Simulation summary

compound & space group & case & functional & remark & surface energy σ [J m⁻²] \\
\hline
LaAuN & P4/nmm & (100) surface, 3.6 Å film & PET-OMat-S (machine-learned potential) & - & 0.8 \\
Y$_6$Ga$_2$Al (10$\bar{1}$0) surface & P$\bar{6}$2m & slab thickness = 6.7 Å & MACE-MPA-0 (machine-learned potential) & - & 0.9 \\
Ba2AuCu & Fm-3m & (110) surface, 11.0 Å film & PET-OMAD-S (machine-learned potential) & - & 0.4 \\
silver difluoride (010) surface & Pbcn & slab thickness = 10.6 Å & PET-MAD-S 1.6 (machine-learned potential) & - & 0.9 \\
MnFe$_4$ (0001) surface & R$\bar{3}$m & slab thickness = 12.1 Å & HSE06 & doubtful: it includes the strain energy of another functional's geometry & 2.4 \\
Mg$_5$MnPt$_6$ (001) surface & Immm & slab thickness = 12.4 Å & PBEsol & - & 1.6 \\
monoclinic Lu2O3 & C2/m & (100) surface, 17.9 Å film & PBEsol & - & 1.3 \\
rock-salt SrS & Fm-3m & (001) surface, 9.0 Å film & AM05 & doubtful: it includes the strain energy of another functional's geometry & 0.4 \\
UPS (100) surface & P4/nmm & slab thickness = 3.7 Å & r2SCAN & doubtful: it includes the strain energy of another functional's geometry & 0.8 \\
monoclinic Cu$_2$SiS$_3$ (010) surface & Cc & slab thickness = 16.6 Å & HSEsol & doubtful: it includes the strain energy of another functional's geometry & 0.6 \\
ZrMoSi & Pnma & (100) surface, 6.9 Å film & r2SCAN & - & 3.0 \\
CrNi$_5$ (110) surface & P4/mmm & slab thickness = 8.6 Å & r²SCAN+rVV10 & doubtful: the cells may be in different spin or electronic states, so their differences needn't come from the stated change & 2.8 \\